Computed values

Calculations on the reaction [C6H5O3P]H* + HfCl4 → [C6H5O3P]HfCl3* + HCl at a full inhibitor layer of phenylphosphonic acid (bound by PhPO3H2 → PC6H6O3* + ½ H2; 2.0 per nm²) on bare W(110) (1.48 nm² cell) with rev-vdW-DF2//r2SCAN+rVV10 (remark: not checked against measurements) yield an ETS − E(separated reactants) of -0.51 eV, an activation barrier from the adsorbed state of 0.64 eV, a reaction energy from the separated reactants to the adsorbed products of -0.59 eV and a reaction energy from the separated reactants to the separated products of -0.19 eV.
With rev-vdW-DF2//r2SCAN+rVV10, we obtain for the reaction O-H* + Hf(NMe2)4 → O-Hf(NMe2)3* + HNMe2 (Hf(NMe2)4 = tetrakis(dimethylamido)hafnium) at a full inhibitor layer of (dimethylamino)dimethyl(3,3,3-trifluoropropyl)silane (bound by SiMe2(C2H4CF3)(NMe2) + H* → SiC5H10F3* + C2H7N; 1.7 per nm²) on non-crystalline HfO₂ with 6.7 surface OH groups per square nanometer (supercell area of 1.19 nm²) (remark: not checked against measurements; a surface atom is drawn up, over an unknown barrier; one patch of a glass that a learned potential made; the top may be a constrained point on the way into the layer) an ETS − E(separated reactants) of 0.33 eV and a TS energy on the inhibited surface relative to that on the uninhibited surface, each at its best site of 1.99 eV.
Calculations on the reaction O-[C3H9Si]* + Ni(dmap)2 → O-Ni(dmap)* + [C3H9Si]dmap (Ni(dmap)2 = bis(1-dimethylamino-2-propoxo)nickel) at a full inhibitor layer of (dimethylamino)trimethylsilane (bound by SiMe3(NMe2) + H* → SiC3H9* + C2H7N; 2.8 per nm²) on non-crystalline SiO₂ with 4.1 surface OH groups per square nanometer (supercell area of 1.45 nm²) with ωB97M-V//r2SCAN+rVV10 (remark: not checked against measurements; a higher saddle may lie on the way; one patch of a glass that a learned potential made; the slab has a lower form) yield an ETS − E(separated reactants) of 1.52 eV.
With optB88-vdW//r2SCAN+rVV10, we obtain for the reaction [C4H7O2]* + HfCl4 → Cl* + [C4H7O2]HfCl3* at a full inhibitor layer of butanoic acid (bound by nPrCOOH → C4H7O2* + ½ H2; 6.1 per nm²) on bare Cu(111) (1.48 nm² cell) (remark: not checked against measurements; the top may be a constrained point on the way into the layer) an ETS − E(separated reactants) of 1.30 eV.
Calculations on the reaction CCTBA → Co2(CO)6* + C6H10* (CCTBA = dicobalt hexacarbonyl tert-butylacetylene) at a full inhibitor layer of aniline (bound by aniline → C6H6N* + ½ H2; 4.5 per nm²) on bare TiN(100) slab (supercell area of 1.78 nm²) with optB88-vdW//r2SCAN+rVV10 (remark: not checked against measurements; a surface atom is drawn up, over an unknown barrier; from a constrained structure, not a true saddle; its electronic state is in doubt; the inhibitors move aside, over an unknown barrier) yield an ETS − E(separated reactants) of 4.58 eV and an activation barrier from the adsorbed state of 5.39 eV.
Calculations on the reaction RuO4 → RuO3* + O* at a full inhibitor layer of 1-hexyne (bound by BuCCH → C6H9* + ½ H2; 6.3 per nm²) on pristine Ru(0001) (supercell area of 1.57 nm²) with rev-vdW-DF2//r2SCAN+rVV10 (remark: not checked against measurements; a higher saddle may lie on the way; the top may be a constrained point on the way into the layer; the top of the way in, as none of the reaction's own was located) yield an ETS − E(separated reactants) of 2.33 eV and a TS energy on the inhibited surface relative to that on the uninhibited surface, each at its best site of 6.87 eV.